First-principles data

We ran PBEsol on rhombohedral Al2 Mg3 O6 (#160) and found that its C13 is 94.84 GPa, its C33 is 278.5 GPa, its C44 is 51.38 GPa, its ν_VRH is 0.346, its aggregate compressional wave velocity V_P is 8.496 km s⁻¹ and its transverse wave speed c_T in a polycrystalline solid is 4.118 km s⁻¹.
When tetragonal Au1 Cu1 Pt1 Ti1 (#119) is calculated with PBEsol, the C13 is 164.6 GPa, the C33 is 287.4 GPa, the C44 is 91.46 GPa, the intraband plasma frequency ω_p (isotropic average) is 1.861 eV, the unscreened plasma energy in the basal plane is 2.080 eV and the free-carrier plasma energy in the c direction is 1.315 eV.
We ran PBEsol on trigonal Na1 P2 Rb1 Zn2 (#164) and found that its C13 is 12.98 GPa, its C33 is 45.61 GPa, its C44 is 17.95 GPa, its ν_VRH is 0.220, its aggregate compressional wave velocity V_P is 4.657 km s⁻¹ and its transverse wave speed c_T in a polycrystalline solid is 2.792 km s⁻¹.
We ran PBEsol on tetragonal Br4 H2 K1 Tl1 (#97) and found that its C13 is 10.08 GPa, its C33 is 17.84 GPa, its C44 is 5.96 GPa, its ν_VRH is 0.299, its aggregate compressional wave velocity V_P is 2.409 km s⁻¹ and its transverse wave speed c_T in a polycrystalline solid is 1.291 km s⁻¹.
We ran PBEsol on trigonal K1 O2 Tl1 (#164) and found that its C13 is 27.69 GPa, its C33 is 172.1 GPa, its C44 is 16.58 GPa, its ν_VRH is 0.332, its aggregate compressional wave velocity V_P is 4.022 km s⁻¹ and its transverse wave speed c_T in a polycrystalline solid is 2.017 km s⁻¹.
When tetragonal Co2 Nb1 Ru1 (#123) is calculated with PBEsol, the C13 is 198.8 GPa, the C33 is 398.9 GPa, the C44 is 185.0 GPa, the ν_VRH is 0.284, the aggregate compressional wave velocity V_P is 6.628 km s⁻¹ and the transverse wave speed c_T in a polycrystalline solid is 3.639 km s⁻¹.
We ran PBEsol on Be3Cd2Zn2S7 (R3m) and found that its C13 is 48.62 GPa, its C33 is 168.5 GPa, its C44 is 29.08 GPa, its ν_VRH is 0.309, its aggregate compressional wave velocity V_P is 5.550 km s⁻¹ and its transverse wave speed c_T in a polycrystalline solid is 2.920 km s⁻¹.
We ran PBEsol on tetragonal Mn2 Pt3 (#139) (remark: not the ground state) and found that its C13 is 176.3 GPa, its C33 is 271.8 GPa, its C44 is 101.2 GPa, its largest local spin magnetic moment μ_spin is 3.646 μ_B, its ν_VRH is 0.333 and its aggregate compressional wave velocity V_P is 4.168 km s⁻¹.
When tetragonal Cu1 K1 Na4 O2 Se1 (#123) is calculated with PBEsol, the C13 is 17.11 GPa, the C33 is 90.75 GPa, the C44 is 8.98 GPa, the ν_VRH is 0.291, the aggregate compressional wave velocity V_P is 4.602 km s⁻¹ and the transverse wave speed c_T in a polycrystalline solid is 2.497 km s⁻¹.
We ran HSE06 on Sc2SiS (R-3m) and found that its C13 is 57.47 GPa, its C33 is 157.6 GPa, its C44 is 72.67 GPa, its ν_VRH is 0.254, its aggregate compressional wave velocity V_P is 6.805 km s⁻¹ and its transverse wave speed c_T in a polycrystalline solid is 3.909 km s⁻¹.
We ran PBEsol on hexagonal Ir1 Ni2 (#187) and found that its C13 is 180.2 GPa, its C33 is 388.2 GPa, its C44 is 79.62 GPa, its largest local spin magnetic moment μ_spin is 0.648 μ_B, its ν_VRH is 0.334 and its aggregate compressional wave velocity V_P is 5.287 km s⁻¹.
We ran PBEsol on tetragonal Cu1 Sc1 Y2 (#99) and found that its C13 is 43.36 GPa, its C33 is 72.45 GPa, its C44 is 36.19 GPa, its intraband plasma frequency ω_p (isotropic average) is 3.407 eV, its unscreened plasma energy in the basal plane is 3.865 eV and its free-carrier plasma energy in the c direction is 2.224 eV.